Simulation summary

r²SCAN predicts that CaLaAg2Pb2 in P-3m1 has a D(E) averaged from about 0.2 eV below to about 0.2 eV above E<sub>F</sub> of 0.405 states/eV per atom.
r2SCAN+D4 predicts that AlMg<sub>2</sub>Zn in P6<sub>3</sub>/mmc (remark: doubtful) has a D(E) averaged from about 0.2 eV below to about 0.2 eV above E<sub>F</sub> of 0.299 states/eV per atom.
LDA gives Fe<sub>7</sub>Ti<sub>2</sub> in Fmmm a D(E) averaged from about 0.2 eV below to about 0.2 eV above E<sub>F</sub> of 1.232 states/eV per atom, a spin polarisation of the electronic states near the Fermi level of 1.20 % and a largest atomic spin magnetic moment of 1.747 μB.
optB86b-vdW gives A15 niobium stannide in Pm-3n ((110) in-plane biaxial strain of -3%) (remark: doubtful: the cells may differ in a second way, such as a distortion that only some of them made, so their differences needn't come from the stated change) a D(E) averaged from about 0.2 eV below to about 0.2 eV above E<sub>F</sub> of 1.179 states/eV per atom.
GGA-PBEsol predicts that Ag<sub>3</sub>AuBa<sub>3</sub>In<sub>2</sub> in Cm ((100) in-plane biaxial strain of +1%) has a D(E) averaged from about 0.2 eV below to about 0.2 eV above E<sub>F</sub> of 0.663 states/eV per atom, a strain energy per atom of 1.066 meV/atom and a ⟨σ<sub>∥</sub>⟩ (tension positive) of 0.656 GPa.
HISS predicts that Co<sub>2</sub>CuNi in P4mm has a D(E) averaged from about 0.2 eV below to about 0.2 eV above E<sub>F</sub> of 0.341 states/eV per atom, a spin polarisation of the electronic states near the Fermi level of -45.80 % and a largest atomic spin magnetic moment of 2.146 μB.
WC gives Cu2GaTiS4 in I-4 a D(E) averaged from about 0.2 eV below to about 0.2 eV above E<sub>F</sub> of 0.356 states/eV per atom, a spin polarisation of the electronic states near the Fermi level of 98.95 % and a largest atomic spin magnetic moment of 0.871 μB.
r²SCAN predicts that Fe4Ni3Pt2 in Imm2 has a D(E) averaged from about 0.2 eV below to about 0.2 eV above E<sub>F</sub> of 0.731 states/eV per atom, a spin polarisation of the electronic states near the Fermi level of -62.55 % and a largest atomic spin magnetic moment of 3.199 μB.
LDA predicts that Fe6CoNi in P-6m2 has a D(E) averaged from about 0.2 eV below to about 0.2 eV above E<sub>F</sub> of 1.461 states/eV per atom and a largest atomic spin magnetic moment of 2.480 μB.
GGA-PBEsol gives MnPdPtNi in Pmmm (on the lattice of MnCoPtNi) (remark: doubtful) a D(E) averaged from about 0.2 eV below to about 0.2 eV above E<sub>F</sub> of 0.927 states/eV per atom, an avg. Fermi velocity v<sub>F</sub> of 3.140 10⁵ m/s and a spin polarisation of the electronic states near the Fermi level of 18.97 %.
GGA-PBEsol predicts that V2CuGe in Ama2 (remark: doubtful) has a D(E) averaged from about 0.2 eV below to about 0.2 eV above E<sub>F</sub> of 0.928 states/eV per atom.
LDA gives BaNiS<sub>3</sub> in P6<sub>3</sub>/mmc a D(E) averaged from about 0.2 eV below to about 0.2 eV above E<sub>F</sub> of 0.352 states/eV per atom.